1. stepped 4H-SiC(0001) surface with bilayer steps, H-terminated except at the reaction site, reaction PH3(g) → PH2* + H* (dissociative adsorption; PH2 goes to the Si atom and H to the C atom) at an atom of a step's edge and the lower terrace's nearest (bare C and bare Si), cell cross-section 2.62 nm² parallel to the surface: rev-vdW-DF2//r²SCAN+rVV10 (remark: not checked against measurements) adsorption energy before reaction (negative if bound) -1.47 eV, reaction energy from separated reactants to product -3.50 eV
2. F-terminated Si(110) (one F per surface Si atom), etch step (*Si)(*SiF)2SiF + H2O(g) → (*Si)(*SiF)SiF(OH) + *SiHF (H2O breaking the Si-Si chain bond), computational cell spanning 1.25 nm² in the surface plane: RPBE//r²SCAN+rVV10 (remark: not checked against measurements) reactant adsorption energy (negative if bound) 0.03 eV, product energy relative to the separated reactants 0.66 eV
3. H-terminated Ge(110) (one H per surface Ge atom), etch step (*Ge)(*GeH)GeF2 + HF(g) → (*Ge)GeF3 + *GeH2 (HF breaking the Ge-Ge chain bond; once the site has reacted with 1 HF), computational cell spanning 1.36 nm² in the surface plane: HSE06-D3(BJ)//r²SCAN+rVV10 with a ωB97M-V cluster correction (remark: not checked against measurements) reactant adsorption energy (negative if bound) -0.28 eV, product energy relative to the separated reactants 0.05 eV
4. α-cristobalite SiO₂(101) with 4.9 Q3 silanols (single Si-OH) per nm², reaction O-SiHCl2* + NH3 → O-SiHCl(NH2)* + HCl (co-reactant's ligand exchange; following O-H* + SiHCl3 → O-SiHCl2* + HCl; the grafted Si is bonded to one O of the surface), cell cross-section 1.63 nm² parallel to the surface: r²SCAN+rVV10 (remark: not checked against measurements) adsorption energy before reaction (negative if bound) -0.75 eV, energy change on going from the separated reactants to the separated products 0.18 eV, energy of the separated products relative to the separated reactants, at the best site found 0.04 eV, ΔE_rxn from the separated reactants to the adsorbed products, prior to desorption -0.35 eV, energy cost of desorbing the gaseous product from the surface 0.53 eV
5. clean Si(001)-2×1, reaction SnCl2(g) → SnCl2* (addition to dangling bonds; the Sn atom bridges the two sites) at neighbouring atoms of two dimers in one row (bare Ge and bare Ge), 2.36 nm² cell: RPBE//r²SCAN+rVV10 (remark: not checked against measurements; one of the step's bonds has already formed) adsorption energy before reaction (negative if bound) -1.31 eV
6. hydroxylated m-HfO₂(1̄11), OH_t = 2.3 nm⁻² and OH_br = 2.3 nm⁻² (t = terminal, br = bridging), reaction O-H* + HfBr4 → O-HfBr3* + HBr (first ligand exchange), cell cross-section 1.31 nm² parallel to the surface: RPBE//r²SCAN+rVV10 (remark: not checked against measurements) adsorption energy before reaction (negative if bound) -0.17 eV
7. clean (110) surface of IrO₂, etch step Cl2(g) → 2 Cl (each on 1 Ir) (Cl2 breaking its Cl-Cl bond), simulation cell with a 1.20 nm² cross-section parallel to the surface: r²SCAN+rVV10 (remark: not checked against measurements) adsorption energy before reaction (negative if bound) -1.61 eV, reaction energy relative to the separated reactants -4.19 eV
8. unmodified α-Al₂O₃(0001) surface, ligand transfer O* + MoF6 → O-MoF5* + F*, which hands F to a top Al atom (originally bonded to 3 O), simulation cell with a 1.37 nm² cross-section parallel to the surface: ωB97M-V//r²SCAN+rVV10 (remark: not checked against measurements) adsorption energy before reaction (negative if bound) -2.29 eV
9. β-Si₃N₄(0001) (NH₂: 6.0 nm⁻², NH: 6.0 nm⁻²), etch step (*N)2(*NH)SiBr + HF(g) → (*N)2SiBrF···*NH2 (HF adding across the Si-N back bond (to *NH)), computational cell spanning 1.50 nm² in the surface plane: HSE06-D3(BJ)//r²SCAN+rVV10 with a CCSD(T) cluster correction (remark: not checked against measurements) reactant adsorption energy (negative if bound) -0.60 eV
10. GaN(0001) with co-adsorbed H on surrounding sites, reaction H2(g) + CH3* → H* + CH4(g) (exchange with a surface group; the molecule's H atom bonds to the surface group's C atom, and the rest of the molecule stays on the surface) at a surface Ga atom, 75% H coverage of the top-layer atoms, H bonded to a neighbouring Ga, lateral cell area 1.05 nm²: RPBE//r²SCAN+rVV10 (remark: not checked against measurements) adsorption energy before reaction (negative if bound) 0.06 eV, energy change on going from the separated reactants to the separated products -0.39 eV, ΔE_rxn from the separated reactants to the adsorbed products, prior to desorption -0.21 eV, energy cost of desorbing the gaseous product from the surface -0.19 eV
11. AlN(0001) with every outermost Al singly capped (OH:H₂O = 3:1), etch step *Al + *OH + HF(g) → *Al-F + H2O(g) (HF turning OH into H2O), simulation cell with a 1.00 nm² cross-section parallel to the surface: HSE06-D3(BJ)//r²SCAN+rVV10 (remark: not checked against measurements; other bonds change too; the polar slab has an unscreened field; the surface is metastable, as it has a lower form) adsorption energy before reaction (negative if bound) -0.82 eV
12. hydroxylated monoclinic ZrO₂(001) with a bridging OH coverage of 7.5 per nm², etch step *Zr + *OH + HF(g) → *Zr-F + H2O(g) (HF turning OH into H2O), simulation cell with a 1.07 nm² cross-section parallel to the surface: ωB97M-V//r²SCAN+rVV10 (remark: not checked against measurements) adsorption energy before reaction (negative if bound) -0.47 eV, energy change of reaction, separated reactants to products after desorption -0.28 eV, ΔE_rxn (separated reactants → adsorbed products, before desorption) -0.80 eV